First-principles data

## In5PAs3Sb (space group Imm2)
hybrid DFT (HSE06) results
calculated VBM–CBM gap: 0.33 eV